Computed values

Fe₄Ni₅Pd (Pmmm, no. 47) by PBEsol => bulk modulus 213 GPa
AsCd₄ISe₂ (I4̄2m, no. 121) by PBEsol => bulk modulus 43 GPa
Ba₂GaOSr (P4/mmm, no. 123) by r2SCAN => bulk modulus 37 GPa
AsGa₂In₂Sb₃ (Amm2, no. 38) by LDA => bulk modulus 53 GPa
Sb₂TeY₃ (P3̄m1, no. 164) by PBEsol => bulk modulus 65 GPa
Sr3CaGe2O8 (Amm2) by rigid-ion Morse (force field) => bulk modulus 136 GPa
ScGe2 (P21/m) by PBEsol => bulk modulus 90 GPa
FeCo2Ni5 (Cmmm) by r2SCAN => bulk modulus 212 GPa